DFT results

transition-state theory on rev-vdW-DF2//r2SCAN+rVV10 predicts that the reaction Hf(NMe2)4 → HfC8H24N4(H)* (in which the surface's O-H bond parts, with what it took from the surface in brackets; Hf(NMe2)4 = tetrakis(dimethylamido)hafnium) at a full inhibitor layer of 1-octanethiol (bound by OctSH + OH* → C8H17S* + H2O; 4.2 per nm²) on amorphous HfO2 film surface with an areal OH density of 6.7/nm² (1.19 nm² surface unit cell, gas-phase pressure of 10 Pa) (remark: not checked against measurements; from a constrained structure, not a true saddle; one patch of a glass that a learned potential made; the final products' energy is unknown; with estimated vibrations) has a lg(r_net / s⁻¹) per site, competing pathways excluded, T = 150 °C of -48.7, a lg(r_net / s⁻¹) per site, competing pathways excluded, T = 250 °C of -40.4 and a lg(r_net / s⁻¹) per site, competing pathways excluded, T = 350 °C of -34.8.

transition-state theory on optB88-vdW//r2SCAN+rVV10 predicts that the reaction MoCl5 → MoCl4* + Cl* at a full inhibitor layer of pentanenitrile (bound by BuCN → C5H8N* + ½ H2; 2.8 per nm²), less one molecule per cell, on clean TiN(100) (1.78 nm² surface unit cell, gas-phase pressure of 10 Pa) (remark: not checked against measurements; an unconfirmed saddle; its electronic state is in doubt; the product can fall back, so it assumes a further step that takes 1 s; with estimated vibrations) has a lg(r_net / s⁻¹) per site, competing pathways excluded, T = 250 °C of 1.8, a lg(r_net / s⁻¹) per site, competing pathways excluded, T = 400 °C of 1.5 and a lg(r_net / s⁻¹) per site, competing pathways excluded, T = 550 °C of 1.3.

transition-state theory on r2SCAN+rVV10 predicts that the reaction [C8H17O3P]H* + HfCp(NMe2)3 → [C8H17O3P]Hf(C5H5)(NMe2)2* + HNMe2 (HfCp(NMe2)3 = (cyclopentadienyl)tris(dimethylamido)hafnium) at a full inhibitor layer of octylphosphonic acid (bound by OctPO3H2 → PC8H18O3* + ½ H2; 5.4 per nm²), less one molecule per cell, on bare Cu(111) (1.48 nm² cell, gas at 10 Pa) (remark: not checked against measurements; a structure isn't fully relaxed; from a constrained structure, not a true saddle; the final products' energy is unknown; the reference layer relaxed to a lower form; the top may be a constrained point on the way into the layer; with estimated vibrations) has a lg(r_net / s⁻¹) per site, competing pathways excluded, T = 150 °C of -39.6, a lg(r_net / s⁻¹) per site, competing pathways excluded, T = 250 °C of -32.5 and a lg(r_net / s⁻¹) per site, competing pathways excluded, T = 350 °C of -27.7.

transition-state theory on r2SCAN+rVV10 gives the reaction Mo(cht)(CO)3 → C10H7MoO3* + H* (by C-H scission; Mo(cht)(CO)3 = tricarbonyl(cycloheptatriene)molybdenum) at a full inhibitor layer of butanethiol (bound by BuSH → C4H9S* + ½ H2; 6.1 per nm²) on bare W(110) (1.48 nm² cell, gas at 10 Pa) (remark: not checked against measurements; from a constrained structure, not a true saddle; its electronic state is in doubt; the final products' energy is unknown; the inhibitors move aside, over an unknown barrier; with estimated vibrations) a lg(r_net / s⁻¹) per site, competing pathways excluded, T = 150 °C of -81.3, a lg(r_net / s⁻¹) per site, competing pathways excluded, T = 250 °C of -66.7 and a lg(r_net / s⁻¹) per site, competing pathways excluded, T = 350 °C of -56.7.